Simulation summary

Crystal & Space group & Theory & ΔH$_f$ [eV/atom] \\
\hline
Ag5Zn2Ga4 & C2/m & SevenNet-l3i5 (machine-learned potential) & -0.02 \\